| compound | space group | system | theory | remark | result |
|---|---|---|---|---|---|
| BeHgS2 | I-42d | (110) surface, 3.8 Å film | PBEsol+D3(BJ) | doubtful: it includes the strain energy of another functional's geometry | surface energy per unit area 0.62 J m-2 |
| Fe₄Pt | I4/m, #87 | (110) surface, 4.6 Å thin film | hybrid DFT (HSE06) | - | workfunction 3.58 eV |